[SevenNet-0 (machine-learned potential)] NaGdSSe [R3m, no. 160]: elastic tensor component C44 = 16.93 GPa
[DFT-r2SCAN] Mg4AsBr3Cl2 [P-62m, no. 189]: elastic tensor component C44 = 17.21 GPa, mixing energy relative to Mg4AsCl5 and Mg4AsBr5 in the P-62m structure = -6.215 meV/atom, Poisson's ratio from the Hill-averaged bulk and shear moduli = 0.343, polycrystalline longitudinal elastic wave velocity vl = 4.077 km/s, speed of sound (shear waves, polycrystal) = 1.993 km/s, Debye characteristic temperature from elastic data = 223.8 K
[PET-OMAD-S (machine-learned potential)] Cd4Hg4Te3SSe4 [R3m, no. 160]: elastic tensor component C44 = 10.67 GPa, maximum zone-centre vibrational frequency of the computational cell = 246.3 1/cm, mixing energy relative to CdHgSSe and CdHgTeSe in the R3m structure = 5.902 meV/atom
[PET-OMAD-S (machine-learned potential)] PtCuSn2 [P-3m1]: elastic tensor component C44 = 47.81 GPa